First-principles data

AM05 run on Th3Co3SnPb2 (Amm2) (remark: doubtful: it includes the strain energy of another functional's geometry) finished: mixing enthalpy with respect to P-62m ThCoSn and P-62m ThCoPb = -3.514 meV per atom